Simulation summary

We ran DFT-r2SCAN on hafnium titanium vanadium nitride (Hf3TiVN5) (R3m, rhombohedral) and found that its unit-cell parameter a is 3.125 Å and its c-axis lattice parameter is 37.68 Å.
We ran PET-MAD-S 1.6 (machine-learned potential) on Hf2NbZr3GeSi2 (Amm2, orthorhombic) and found that its θ_D^el is 347.9 K.
We ran SevenNet-0 (machine-learned potential) on MoRu2Ni2 (I4mm) and found that its frequency of the lowest Γ-point optical mode (negative values denote imaginary frequencies) is 87.73 cm-1.
We ran MACE-MPA-0 (machine-learned potential) on a neutral Hg-on-S antisite in CdHgSTe (I2_12_12_1, orthorhombic) (pure-element reservoirs, 32-atom supercell) and found that its E_f is 1.61 eV.
We ran DFT-HSE06 on a neutral Cl vacancy in CoTcCl6 (P-31m) (24-atom cell, from the pure elements) (remark: doubtful: it includes the strain energy of another functional's geometry) and found that its E_f is 3.26 eV.
We ran DFT-PBEsol on Ti on the Zr site (8-fold site) in Zr-Ga compound Zr5Ga3 (P6_3/mcm, hexagonal) (1 out of 20) and found that its energy of substitution is 0.04 eV.
When RbZnInAs2 (C2/m) is calculated with DFT-r2SCAN, the electron effective mass m* is 0.13 mₑ.
When a neutral Hg-on-Zn antisite (next to 2 Se and 2 Te) in Hg3Zn2Se2Te3 (Cm, monoclinic) (pure-element reservoirs, 30-atom supercell) is calculated with DFT-PBEsol, the E_f is 0.61 eV.
When nickel gallium sulfide (Ni2GaS3) (Cc, monoclinic) is calculated with DFT-PBEsol, the volume is 16.6 Å³ per atom.
When HgGePAs (Cc, monoclinic) is calculated with DFT-PBEsol, the θ_D^el is 256.0 K.
When a film with its surfaces parallel to the (110) planes of Pd-Al compound PdAl (~10 Å thick) is calculated with DFT-r2SCAN, the N(E) within ~0.2 eV of E_F is 0.410 states/eV per atom.
We ran DFT-PBEsol on a neutral H interstitial in Ti4Nb3Pt2 (P-3m1) (36-atom cell) and found that its N(E) within ~0.4 eV of E_F is 0.688 states/eV per atom.
When a sheet of Pt3NiO8 is calculated with DFT-PBEsol, the electron affinity χ is 6.31 eV.
We ran DFT-PBEsol on In3Ga2P2As3 (Cm, monoclinic) and found that its volume is 24.7 Å³ per atom.
When Zn on the In site (3-fold site) in Ba-In compound Ba3In5 (P6_3/mmc, hexagonal) (1 out of 20) is calculated with MACE-MPA-0 (machine-learned potential), the energy of substitution is 0.50 eV.
We ran DFT-HSE06 on the neutral Sb vacancy (site 2 of 6) in In4Al3AsSb6 (P1, triclinic) (periodic cell with 28 atoms) and found that its computed energy of the lowest unoccupied state relative to the highest occupied state is 0.000 eV.